First-principles data

Compound & Space group & Method & Double refraction & Refraction index & lab value \\
\hline
monoclinic Pb$_{2}$Ti$_{3}$O$_{8}$ & C2/m, no. 12 & r2SCANh, of the electrons alone, at long wavelengths & 0.168 & 2.272 & - \\
monoclinic NaCo2(SeO4)2(OH)·H2O & Cm, No. 8 & HSE06, on the structure from r2SCAN+U, of the electrons alone, at long wavelengths & 0.058 & 1.712 & - \\
clinopyroxene-type lithium metavanadate & - & r2SCAN+U, of the electrons alone, at long wavelengths & 0.184 & 1.910 & - \\
orthorhombic SrB$_{4}$O$_{7}$ (strontium tetraborate) & Pmn2$_{1}$, no. 31 & r2SCAN0, of the electrons alone, at long wavelengths & 0.004 & 1.704 & refractive index = 1.7353 (at 589 nm, middle principal value) \\
ilmenite CdTiO3 & R-3 & r2SCANh, of the electrons alone, at long wavelengths & 0.153 & 2.204 & - \\
monoclinic InAl$_{2}$As$_{3}$ & Cc, no. 9 & r2SCANh, of the electrons alone, at long wavelengths & 0.024 & 2.963 & - \\
tetragonal AgGa$_{5}$S$_{8}$ & P$\bar{4}$2m, no. 111 & HSE06, of the electrons alone, at long wavelengths & 0.016 & 2.293 & - \\
rock-salt CaO & Fm-3m & r2SCAN0, of the electrons alone, at long wavelengths & 0.000 & 1.791 & refractive index = 1.804 (long-wavelength limit, n infinity) \\